Simulation summary

formula	system	theory	remark	shortest bond from adsorbate C to surface O [Å]
aniline adsorbed on Pt(111), with a quarter layer of O in fcc hollows (2×2)	coverage 0.94 per nm², intact	vdW-DF2	a bond of the surface opens	1.42